1. gas-phase dissociative ionization e⁻ + GaHMe2 → GaHMe⁺ + CH3 + 2 e⁻: CCSD(T)//ωB97X-D3(BJ) (remark: not checked against measurements) thermochemical onset at 0 K 9.69 eV
2. an isolated pair of neutral C and Fe atoms, lowest electronic state found, relative to the separate atoms: scalar-relativistic MP2 (remark: not checked against measurements; far from CCSD(T), as second order isn't enough) interaction energy at a separation of 0.9 Å 23.34 eV, interaction energy at a separation of 1 Å 10.33 eV, interaction energy at a separation of 1.1 Å 2.863 eV, interaction energy at a separation of 1.2 Å -1.482 eV, interaction energy at a separation of 1.3 Å -4.440 eV, interaction energy at a separation of 1.4 Å -7.746 eV